First-principles data

Crystal	Space group	Theory	Electron effective mass [m_e]
KLiHgS2 (potassium lithium mercury sulfide)	I-4m2	TASK	0.36
Na3SbS2Se2	Fmm2	r2SCAN	0.81